1. NaVO2F2 (P2_1, no. 4): DFT-r2SCAN S_vib(50 K) 9.6 J/(mol K)
2. ScTi2O5 (Cc): r²SCAN+U S_vib(50 K) 3.2 J/(mol K)